DFT results

Q: What does r2SCAN meta-GGA give for CoGeS (P21)?
A: The S 3p orbital occupancy per atom is 4.4 and the centre of gravity of the occupied S 3p states with respect to the top of the valence band is -4.61 eV.

Task: estimate the r2SCAN meta-GGA result for Ca4Tl3Sn (No. 123).
Answer: Tl 6s orbital occupancy per atom 1.7, Tl 6s-band center vs. EF (occupied states) -6.64 eV, Tl 6p orbital occupancy per atom 2.6, Tl 6p-band center vs. EF (occupied states) -1.55 eV, Sn 5s orbital occupancy per atom 1.7 and Sn 5s-band center vs. EF (occupied states) -7.28 eV